{"compound": "amorphous InGaZnO₄", "system": "In atom (neighbours O at 2.11, 2.15, 2.17, 2.22, 2.27 and 2.29 Å; nearest metal In at 3.06 Å), quenched structure 8, no defects", "method": "HSE06 ΔSCF on r2SCAN geometries", "remark": "not checked against measurements; a learned potential made the glass", "core-level In 3d binding-energy shift (relative to its element's mean in the defect-free film) [eV]": -0.13}